Computed values

VSe2 (P21/m) was studied in r²SCAN+rVV10, where its net magnetic moment μ equals 0.4 μ_B/atom. CuFe<sub>3</sub>Cr<sub>8</sub>S<sub>16</sub> (R3m, no. 160) was studied in r2SCAN meta-GGA, where its net magnetic moment μ equals 0.4 μ_B/atom. Fe<sub>2</sub>NiPt (I4/mmm, no. 139) was studied in r2SCAN meta-GGA, where its net magnetic moment μ equals 1.8 μ_B/atom. Within r2SCAN meta-GGA, TaFeSi<sub>2</sub> (Immm, no. 71) is found to have a net magnetic moment μ of 0.0 μ_B/atom.